## tetragonal Na2SrMgBi2 (P-4m2, tetragonal)
DFT-LDA results
enthalpy of formation: -0.50 eV atom⁻¹

## monoclinic NaNb3O8 (C2/c, monoclinic)
r2SCAN+D3(BJ) results
remark: doubtful
directional harmonic mean hole mass ⟨1/mh*⟩⁻¹: 2.123 mₑ

## orthorhombic Sc2HfTe4 (Cmmm, orthorhombic)
HSE06 hybrid DFT results
enthalpy of formation: -1.21 eV atom⁻¹

## rhombohedral Mg2IrCu3 (R-3m, rhombohedral)
mBEEF results
calculated energy band gap: 0.00 eV